[RPBE//rev-vdW-DF2] VAl3 (No. 139), (103) slab, outer planes as cut: Al/V/Al/Al at depths of 0.0/0.6/1.1/1.7 Å, axes: 3.8 × 3.8 × 8.3 Å (remark: not checked against measurements): surface energy σ (at mid-range chemical potentials) = 2.1 J/m2
[r2SCAN on r2SCAN+rVV10 geometries] unsupported ultrathin film of rutile-phase SnO2 (P42/mnm) consisting of 3 cation planes parallel to (001), clean slab (remark: not checked against measurements): surface energy σ (mean of both faces) = 2.3 J/m2, energy difference ΔE relative to the bulk tetragonal rutile (P42/mnm) phase = 2159.2 meV per cation, abs(E_vac(top face) − E_vac(bottom face)) = 0.00 eV
[PBEsol on r2SCAN+rVV10 geometries] a free-standing (11-20) film of 7 cation layers cut from α (corundum, R-3c) Ga2O3, indexed on a 5.0 × 5.0 × 13.4 Å cell, bare (remark: not checked against measurements): surface energy σ (mean of both faces) = 1.5 J/m2, energy relative to the bulk β (C2/m) phase = 276.6 meV per cation, energy of the crystal that it was cut from relative to the bulk β (C2/m) phase = 24.7 meV per cation, abs(E_vac(top face) − E_vac(bottom face)) = 0.00 eV
[one-shot HSE06 on r2SCAN+rVV10 orbitals and geometries] self-supporting (001)-cut sheet of tetragonal anatase (I41/amd) TiO2 made up of 6 layers of cations, 2×2 in-plane cell, 2 excess O bonded as peroxide on each of the two surfaces per 57 Å² (remark: not checked against measurements): surface energy σ (mean of both faces, relative to the crystal and free O2 at 0 K) = 1.2 J/m2, adsorption energy per O atom as peroxide, relative to the bare film and O2 (negative if favorable) = 0.184 eV, ionisation potential shift relative to the clean slab (measured from the bulk valence band maximum, averaged over the two faces) = 0.63 eV
[r2SCAN+rVV10] a free-standing (110) film of 8 cation layers cut from polar orthorhombic (Pca21) ZrO2, polar axis c, in-plane lattice relaxed, with areas as cut, bare (remark: not checked against measurements): surface energy σ (mean of both faces) = 1.9 J/m2, ΔE_tot w.r.t. the bulk P21/c phase = 576.7 meV per cation, energy of the parent bulk crystal relative to the bulk monoclinic (P21/c) phase = 34.8 meV per cation, abs(E_vac(top face) − E_vac(bottom face)) = 0.00 eV
[LDA on r2SCAN+rVV10 geometries] free-standing (010) slab of polar orthorhombic (Pca21) HfO2 with 4 cation layers, polar axis [001], H2O-covered surfaces (2 H2O/26 Å² each) (remark: the same calculation in r2SCAN+rVV10 missed its lab check): surface energy σ (mean of both faces, relative to the crystal and free H2O at 0 K) = -0.5 J/m2, adsorption energy per H2O relative to the bare film (negative if favorable) = -2.148 eV
[PBEsol on r2SCAN+rVV10 geometries] isolated AlN(10-10) slab of 6 cation planes built from the P6_3mc wurtzite phase, clean slab (remark: not checked against measurements): surface energy σ (mean of both faces) = 2.4 J/m2, total energy with respect to the bulk wurtzite structure (space group P63mc) = 377.6 meV per cation, abs(E_vac(top face) − E_vac(bottom face)) = 0.00 eV
[HSE06 on r2SCAN+rVV10 geometries] free-standing Al2O3(-201) (θ parent phase, C2/m, thickness of 6 cation layers), 11.8 x 2.9 x 5.6 Å reference cell for hkl, uncovered surfaces (remark: not checked against measurements): surface energy σ (mean of both faces) = 1.3 J/m2, energy relative to the bulk α (corundum, R-3c) phase = 313.0 meV per cation, energy of the crystal that it was cut from relative to the bulk α (corundum, R-3c) phase = 44.9 meV per cation, abs(E_vac(top face) − E_vac(bottom face)) = 0.00 eV
[r2SCAN+rVV10//rev-vdW-DF2] Ni2Si (Pnma), (110) surface, outer planes as cut: Si/Ni/Ni/Ni at depths of 0.0/0.1/0.5/0.8 Å, axes: 5.0 × 3.7 × 7.0 Å (remark: not checked against measurements): surface energy σ = 2.5 J/m2
[r2SCAN+rVV10] a free-standing (100) film of 6 cation layers cut from antipolar orthorhombic (Pbca) Hf0.5Zr0.5O2, indexed on a 10.0 × 5.2 × 5.1 Å cell, Hf and Zr in alternate planes, in-plane lattice relaxed, with areas as cut, bare (remark: not checked against measurements): surface energy σ (mean of both faces) = 2.2 J/m2, ΔE_tot w.r.t. the bulk P21/c phase = 633.6 meV per cation, energy of the parent bulk crystal relative to the bulk monoclinic (P21/c) phase = 21.6 meV per cation, abs(E_vac(top face) − E_vac(bottom face)) = 0.00 eV
[one-shot HSE06 on r2SCAN+rVV10 orbitals and geometries] isolated ZnO(0001) slab of 3 cation planes built from the P6_3mc wurtzite phase, 2×2 cell, with 1 × (O²⁻ added on the positive face and O²⁻ taken off on the negative face) per 36 Å² cell (remark: not checked against measurements): surface energy σ (mean of both faces) = 1.5 J/m2, total energy with respect to the bulk wurtzite structure (space group P63mc) = 556.9 meV per cation
[one-shot HSE06 on r2SCAN+rVV10 orbitals and geometries] unsupported ultrathin film of rutile-phase GeO2 (P42/mnm) consisting of 4 cation planes parallel to (110), 2×1 supercell, 2 H2O adsorbed on each surface per 36 Å² cell (remark: the same calculation in r2SCAN+rVV10 missed its lab check): surface energy σ (mean of both faces, relative to the crystal and free H2O at 0 K) = -0.1 J/m2, adsorption energy per H2O relative to the bare film (negative if favorable) = -1.241 eV
[r2SCAN+rVV10//rev-vdW-DF2] CuAl2 (No. 140), (211) slab, outer planes as cut: Al/Al/Al/Cu at depths of 0.0/0.1/0.4/0.7 Å, axes: 6.0 × 6.0 × 4.9 Å (remark: not checked against measurements; in this method the crystal is unstable against its neighbouring phases): surface energy σ (at mid-range chemical potentials) = 1.5 J/m2
[r2SCAN+rVV10//rev-vdW-DF2] RhSi (No. 62), (102) slab, outer planes as cut: Si/Rh/Si/RhSi at depths of 0.0/0.3/0.4/0.8 Å, axes: 5.6 × 3.1 × 6.4 Å (remark: not checked against measurements): surface energy σ (at mid-range chemical potentials) = 2.4 J/m2
[optB88-vdW//rev-vdW-DF2] NiSi (Pnma), (110) surface, outer planes as cut: Si/Si/Ni2/Si at depths of 0.0/0.4/0.9/1.4 Å, axes: 5.2 × 3.4 × 5.6 Å (remark: not checked against measurements): surface energy σ (at mid-range chemical potentials) = 1.8 J/m2
[RPBE//rev-vdW-DF2] CuAl (C2/m), (110) surface, outer planes as cut: Cu/Cu/Cu/Al at depths of 0.0/0.4/0.8/1.0 Å, axes: 12.1 × 4.1 × 6.9 Å (remark: not checked against measurements): surface energy σ (at mid-range chemical potentials) = 1.5 J/m2
[RPBE//rev-vdW-DF2] TiSi2 (Fddd), (113) surface, outer planes as cut: Si/Si/Ti/Ti at depths of 0.0/0.6/0.8/1.4 Å, axes: 4.8 × 8.3 × 8.5 Å (remark: not checked against measurements): surface energy σ = 1.8 J/m2
[RPBE on rescaled PBEsol geometries] NiAl (No. 221), (5 -1 1) facet, unreconstructed, vicinal to Al-ended (100), second lowest-energy edge termination in PBEsol at midway chemical potentials, whose least coordinated atom is Al with 6 neighbours, stoichiometric (remark: not checked against measurements): surface energy σ (chemical potentials midway between the pure elements' limits) = 1.9 J/m2
[DFT (PBEsol)] MoSi2, (320) slab, C11b structure, unreconstructed, vicinal to (110) (remark: not checked against measurements): surface energy σ = 2.6 J/m2
[RPBE//rev-vdW-DF2] IrSi (No. 62), (011) slab, outer planes as cut: Si2/Ir2/Ir2/Si2 at depths of 0.0/0.8/1.1/1.8 Å, axes: 5.6 × 3.3 × 6.3 Å (remark: not checked against measurements): surface energy σ = 1.4 J/m2
[LDA on r2SCAN+rVV10 geometries] free-standing rock-salt (Fm-3m) GaN(100) slab with 12 cation layers, clean slab (remark: not checked against measurements): surface energy σ (mean of both faces) = 1.2 J/m2, total energy with respect to the bulk wurtzite structure (space group P63mc) = 988.0 meV per cation, energy of the crystal that it was cut from relative to the bulk wurtzite (P63mc) phase = 872.5 meV per cation, abs(E_vac(top face) − E_vac(bottom face)) = 0.00 eV